Computed values

the reaction IrCl3* + B* → IrCl2* + BCl* on Ir(111) precovered with 21.3 B per nm², 1.03 nm² cell by harmonic transition-state theory on optB88-vdW//rev-vdW-DF2 (remark: the same calculation in rev-vdW-DF2 missed its lab check on clean surfaces' barriers; the surface itself rearranges; it may split as it lands; the saddle has no imaginary mode on a rigid slab; the layer rearranges into a higher form than its reference, and a lower one may exist; the search may have missed a lower arrangement of the layer; the barrier may be too low, as DFT didn't follow the whole path; may be too fast, as any rise to the separated fragments isn't counted) => log10 k_fwd (s⁻¹ per site, unit coverages) at 200 °C 11.5, log10 k_fwd (s⁻¹ per site, unit coverages) at 300 °C 11.8, log10 k_fwd (s⁻¹ per site, unit coverages) at 400 °C 12.0
reaction Ni(EtCp)2* → Ni(EtCp)* + (EtCp)* on Al/Ni-terminated NiAl(110) precovered with 11.0 H per nm², 1.64 nm² of surface per periodic cell by harmonic transition-state theory on RPBE//rev-vdW-DF2 (remark: may be too fast, as any rise to the separated fragments isn't counted; the reactant is unbound in this method, so this means little) => log10 kf(200 °C) in s⁻¹ -1.7, log10 kf(300 °C) in s⁻¹ 0.6, log10 kf(400 °C) in s⁻¹ 2.2
the reaction Hf(CH3)Cp2* → HfCp2* + CH3* on Hf/N-terminated HfN(100) by harmonic transition-state theory on r²SCAN+rVV10//rev-vdW-DF2 (remark: the same calculation in rev-vdW-DF2 missed its lab check on barriers; the saddle has no imaginary mode on a rigid slab) => log10 kf(200 °C) in s⁻¹ 8.7, log10 kf(300 °C) in s⁻¹ 9.5, log10 kf(400 °C) in s⁻¹ 10.0, log10(k_rev/s⁻¹) at 300 °C, per site at unit coverages 5.0
the reaction CH3OH* → CH3* + OH* on Ru(0001) precovered with 9.8 CO per nm², 1.02 nm² cell by harmonic transition-state theory on optB88-vdW//rev-vdW-DF2 (remark: the same calculation in rev-vdW-DF2 missed its lab check on clean surfaces' barriers; the barrier may be too high, as the path starts above the reactants' lowest state) => log10 kf(200 °C) in s⁻¹ -6.3, log10 kf(300 °C) in s⁻¹ -2.7, log10 kf(400 °C) in s⁻¹ -0.1, log10(k_rev/s⁻¹) at 300 °C, per site at unit coverages -5.7, log10 of the unblocked reaction probability per gas-surface encounter at 300 °C (no blocking by the layer) -10.8